Computed values

formula	symmetry	case	method	result
AgTaI6 (silver tantalum iodide)	R-3	element: Ag	r²SCAN+rVV10, harmonic	lowest optical phonon at Γ (negative if imaginary) by r2SCAN 27 cm⁻¹; highest phonon at Γ without the LO shift by r2SCAN 166 cm⁻¹; lowest phonon among the waves that double the cell (negative if imaginary) by r2SCAN 22 cm⁻¹; most imaginary phonon (negative, or 0 if there is none) by r2SCAN 0 cm⁻¹; top of the phonon spectrum by r2SCAN 182 cm⁻¹; mean phonon frequency by r2SCAN 84 cm⁻¹
Ge2O6Sb	P42/mnm	-	DFT (r2SCAN)	density 6.24 g/cm³; energy above competing phases 178 meV/atom; cohesive energy 4.53 eV/atom; states at Fermi level 0.20 per eV per atom
niobium oxide phosphate	Pna21	-	DFT (r2SCAN)	density 2.99 g/cm³; energy above competing phases 46 meV/atom; cohesive energy 6.08 eV/atom
BiTaO4	C2/c	-	r²SCANh	formation energy -2.37 eV per atom